Calculations on Al-site P (PAl) in wurtzite aluminum nitride (charge 0) with r2SCAN yield a Bader charge of N (mean over 3 atoms 5.0 Å from the defect's centre) of -2.39 e.
Calculations on an interstitial O atom (O(i)) in β-silicon nitride (charge 0) with r2SCAN yield a Bader charge of N (one atom 1.5 Å from the defect's centre) of -1.56 e, a Bader charge of Si (one atom 1.8 Å from the defect's centre) of 3.11 e, a Bader charge of N (mean over 2 atoms 2.5 Å from the defect's centre) of -2.30 e, a Bader charge of Si (mean over 2 atoms 2.5 Å from the defect's centre) of 3.08 e, a Bader charge of N (mean over 3 atoms 2.8 Å from the defect's centre) of -2.30 e and a Bader charge of Si (one atom 2.9 Å from the defect's centre) of 3.09 e.
With r2SCAN on r2SCAN+rVV10 geometries, we obtain for an N atom (in C8H20N2Si; bonded to H, C and Si, and to Ru of the surface) of reacted SiH2(NHtBu)2 (split into C8H21N2Si (on Ru) and H (on Ru)) on bare Ru(0001) (coverage 0.63 per nm²) (remark: other products may be lower) a Bader charge of N (ground state) of -1.44 e, a Bader charge of N (with the core hole, counting its charge) of -1.35 e and an adsorbate's gain of Bader electrons with the core hole (which overstates the charge transfer) of 0.70.
Calculations on an N atom (in C4H12NSi; bonded to 2 C and Si; accepting an H bond from O) of the adsorbed product of the step O-H* + SiMe2(NMe2)2 → O-SiMe2(NMe2)* + HNMe2 on amorphous SiO2 bearing 4.1 OH groups per square nanometer (coverage 0.69 per nm²) with r2SCAN on r2SCAN+rVV10 geometries (remark: one small patch, and a learned potential made the glass; the surface is metastable, as it has a lower form; the product may have lower forms) yield a Bader charge of N (ground state) of -1.49 e, a Bader charge of N (with the core hole, counting its charge) of -1.32 e and an adsorbate's gain of Bader electrons with the core hole (which overstates the charge transfer) of 0.13.